TaCo<sub>2</sub> (Fd-3m)
functional: PBEsol+DMFT
largest screened d-shell local moment in the paramagnetic phase: 0.243 μB
largest unscreened (instantaneous) d-shell local moment: 1.478 μB
mass enhancement factor: 1.371

NiCuSn (Imma), at 4.5 GPa
functional: PBEsol+DMFT
largest screened d-shell local moment in the paramagnetic phase: 0.106 μB
largest unscreened (instantaneous) d-shell local moment: 0.973 μB
mass enhancement factor: 1.335

HfVSb (I4/mmm), +1% biaxial strain in the (110) plane, other dimensions held
functional: PBEsol+DMFT
largest screened d-shell local moment in the paramagnetic phase: 0.264 μB
largest unscreened (instantaneous) d-shell local moment: 1.861 μB
mass enhancement factor: 1.236

Ni<sub>5</sub>CuAl<sub>4</sub> (P4/mmm)
functional: PBEsol+DMFT
largest screened d-shell local moment in the paramagnetic phase: 0.062 μB
largest unscreened (instantaneous) d-shell local moment: 0.941 μB
mass enhancement factor: 1.204